Calculated properties

Formula  Space group  Case  Theory  Remark  Result
cobalt scandium selenide Co2Sc2Se5  Cmc2_1, No. 36  -  r²SCAN+rVV10  -  magnetic moment 0.0 Bohr magnetons per atom
Sc2O2(SeO3)  P-1, No. 2  treated as non-magnetic  r²SCAN+rVV10  -  computed band gap Eg 3.8 eV
CoInSn2 intermetallic  Immm, No. 71  -  r2SCAN  -  cell volume per atom 21 Å³ per atom
osmium titanium germanide Os2TiGe  Fm-3m, No. 225  -  r2SCAN  -  formation energy -0.4 eV atom⁻¹
Bi2PN  P1, No. 1  -  r²SCAN+rVV10  -  formation energy -0.1 eV atom⁻¹
titanium vanadium nitride Ti3V2N5  P6_3/mmc, No. 194  -  r2SCAN  -  calculated density 5.65 g/cm3; formation energy with respect to competing phases 40 meV/atom; crystal binding energy relative to isolated atoms 6.40 eV atom⁻¹; density of states at the Fermi energy 0.39 per eV per atom
SrSb2Te4  I4/mmm  -  r2SCAN  -  cell volume per atom 35 Å³ per atom
tin sulfide SnS6  P-1, No. 2  -  r²SCAN+rVV10  -  magnetic moment 0.0 Bohr magnetons per atom
GeIr2O6  C2, No. 5  treated as non-magnetic  r2SCAN  -  formation energy -1.0 eV atom⁻¹
Ba2Zn4Mn2As2Te5  I-4m2, No. 119  -  HSE06  -  computed smallest direct gap 1.40 eV; bandgap calculated with spin–orbit coupling (SOC) 1.29 eV; calculated density 5.57 g/cm3
RhZrSbSe5  P2/m, No. 10  -  r²SCAN+rVV10  -  formation energy -0.7 eV atom⁻¹
rhodium niobium oxide RhNb2O7  P2_1/c, No. 14  -  r²SCAN+rVV10  the magnetic order is undecided  maximum atomic magnetic moment μ_max 0.41 Bohr magnetons; magnetic polarization J 0.09 T; absolute value of the spin polarization at EF 17 %; energy by which FM order is favored over the best competing order 0.0 meV per magnetic atom